NaMg₂RhPd₂ (space group P4/mmm)
functional: DFT (r2SCAN)
electrical resistivity of a square nanowire 8 nm wide at 300 K (r2SCAN): 15.5 micro-ohm cm

KH2SI (space group Pmma)
functional: hybrid DFT (HSE06)
theoretical VBM–CBM gap: 5.0 eV

TaI₂Br₃ (space group Pmmn)
functional: rev-vdW-DF2
ρ_calc: 4.64 g/cm^3
energy relative to the most stable decomposition products: 64 meV/atom

DyCuW2O8 (space group P-1)
functional: DFT (r2SCAN)
mean atomic volume: 13 Å3/atom

ZrCoH₆ (space group F-43m)
functional: DFT (r2SCAN)
ΔEf: -0.3 eV atom⁻¹

Ca₃Al₄Si₄ (space group Immm)
functional: DFT (r2SCAN)
ΔEf: -0.3 eV atom⁻¹

LuHS (space group P-6m2)
functional: r2SCAN+D4
ρ_calc: 8.32 g/cm^3
energy relative to the most stable decomposition products: -113 meV/atom

LiMgP (space group P4/nmm), temperature: 600, doping: 20
functional: a constant relaxation time in r2SCAN with spin-orbit coupling
n-type Seebeck coefficient S (CRTA, n = 10²⁰ cm⁻³, T = 600 K): -231 μV/K
p-type Seebeck coefficient S (CRTA, p = 10²⁰ cm⁻³, T = 600 K): 293 μV/K

Li4Si (space group P-3m1)
functional: DFT (r2SCAN)
mean atomic volume: 19 Å3/atom

Sc₃RhO₆ (space group C2/m)
functional: r2SCAN+rVV10
theoretical VBM–CBM gap: 2.0 eV

Fr₂Pb₂O₃ (space group I2₁3)
functional: r2SCAN+rVV10
magnetic moment: 0.0 Bohr magnetons per atom

ordered Rb₀.₅Li₀.₅Cl (space group Cmcm)
functional: r2SCAN, of the electrons alone, at long wavelengths
birefringence: 0.005
refractive index: 1.554